Simulation summary

Crystal  Space group  Case  Method  Remark  Result
NaBeAs (112̄0)  P6₃/mmc, no. 194  thickness t = 5.7 Å  PBE  -  EA 3.17 eV
TaNb₂C₃  P3̄m1, no. 164  -  PBE  -  lattice parameter a 3.165 angstrom; cell length c 7.759 angstrom; D_calc 9.939 g/cm^3; average nearest-neighbor distance 2.233 angstrom; minimum nearest-neighbour distance 2.232 angstrom
PtPdRu₂Si₄  Pm, no. 6  -  PBE  -  lattice parameter a 5.612 angstrom; lattice parameter b 3.159 angstrom; cell length c 6.438 angstrom; lattice parameter β (conventional cell) 90.11 deg
ordered MgS₀.₂₅Te₀.₇₅  P3m1, no. 156  neutral hydrogen interstitial, periodic cell with 32 atoms  PBE  -  maximum atomic displacement in the host lattice 0.265 angstrom
ordered WHf₀.₅Ti₀.₅O₄  Pmmm, no. 47  -  PBEsol  -  atomic volume 11.3 Å³/atom
Ga₄Al₃Sb₇  Cm, no. 8  neutral antimony-site vacancy (site 5 of 7), relative to the pure elements, supercell of 42 atoms  PBE  doubtful: it includes the strain energy of another functional's geometry  E_form 2.15 eV
InSc₂N₃  I4/mmm, no. 139  -  LDA  -  lattice parameter a 3.175 angstrom; cell length c 13.57 angstrom; D_calc 5.987 g/cm^3; average nearest-neighbor distance 2.199 angstrom; mean separation ⟨d⟩ between indium and its 6 closest neighbors 2.274 angstrom
ordered Ti₀.₅Zr₀.₅N  P4/mmm, no. 123  neutral titanium-site vacancy, relative to the pure elements, supercell of 32 atoms  PET-OMAD-S (machine-learned potential)  -  E_form 3.07 eV